Simulation summary

r-TiO2 (rutile phase), (110)-oriented film under -0.5% biaxial strain, space group Imma; r2SCAN+rVV10 (remark: not checked against measurements; its symmetry isn't settled); mean bond distance around Ti: 1.948 Å; shortest Ti–ligand distance: 1.932 Å; ECoN(Ti): 6; Δr_max(Ti) from the ideal site: 0.03 Å; Δr_max(O) from the ideal site: 0.01 Å